{"formula": "HfAuCuIn", "sg": "F4̄3m, cubic", "xc": "GGA-PBEsol", "elastic Debye temperature [K]": 213.3}
{"formula": "Pb₃Sn₃S₂Se₄", "sg": "P3̄m1, trigonal", "case": "ε_[11̄00] = +0.75%, uniaxial", "xc": "r²SCAN", "computed band gap [eV]": 0.0}